r²SCAN predicts that CsK2Cl3 in P-3m1 has a volume per atom of 34.7 Å^3/atom.
DD-r2SCANH gives Sr2MgSb2 in Cmc21 (-0.8% uniaxial strain along [001]) a computed direct gap E$_g$,dir of 1.945 eV.
r²SCAN predicts that LaYO$_3$ in R$\bar{3}$ has an incompressibility of 126 GPa.
r²SCAN predicts that Tl3In5S4 in P3m1 has a volumetric mass density of 6.531 g/cm^3, a mean nearest-neighbor separation of 2.793 Å, a lattice constant a of 8.127 Å, a cell parameter along the c axis of 5.847 Å, an average distance between In and its 3 nearest neighbours of 2.783 Å and an average distance between Tl and its 3 nearest neighbours of 3.098 Å.